DFT (PBE) run on Sr₄ScNbO₈ (space group #12), -0.5% [010] uniaxial strain finished: longest distance from Sr to its first shell of neighbours = 2.994 Å, mean transverse strain = 0.106 %